Pca2_1 HfO₂ (101) slab in vacuum (4 cation layers), polar axis c, with 1 × (F⁻ added on the positive face and O replaced by F on the negative face) per 36 Å² cell; r2SCAN+rVV10 (remark: not checked against measurements); relative polar displacement (film center/bulk, along P_bulk) 95 %; magnitude of the in-plane relative cation–anion displacement in the middle of the slab 0.166 Å; mid-slab polar offset of cations from anions in the direction of the positive surface 0.220 Å
a free-standing (010) film of 6 cation layers cut from polar orthorhombic (Pca21) ZrO2, polar axis c, with 1 × (3 O replaced by 2 N) on each face per 27 Å² cell; r2SCAN+rVV10 (remark: not checked against measurements); relative polar displacement (film center/bulk, along P_bulk) 124 %; magnitude of the in-plane relative cation–anion displacement in the middle of the slab 0.359 Å; magnitude of the out-of-plane cation–anion polar displacement at the film center 0.000 Å